Calculated properties

When RuHCl(CO)3* + H* → RuCl(CO)3* + H2* on Ru(0001) is calculated with RPBE//rev-vdW-DF2 (remark: a ligand is bound by another atom than usual; only an estimate, as no saddle converged), the activation barrier from the separately adsorbed reactants is 0.79 eV. When CHCHCHCHCHCO* + O* → CCHCHCHCHCO* + OH* on Rh(111) is calculated with rev-vdW-DF2 (remark: this method missed its lab check), the activation barrier from the separately adsorbed reactants is 1.36 eV. When the reaction Mo((CH3)3CN)2(N(CH3)2)2* + O* → Mo(CH3C(CH2)(CH3)N)((CH3)3CN)(N(CH3)2)2* + OH* on Mo(111) is calculated with optB88-vdW//rev-vdW-DF2 (remark: the same calculation in rev-vdW-DF2 missed its lab check), the activation barrier from the separately adsorbed reactants is 0.87 eV. When the reaction SiF* + H* → HF* + Si* on Ir(211) is calculated with RPBE//rev-vdW-DF2, the activation barrier from the separately adsorbed reactants is 2.10 eV.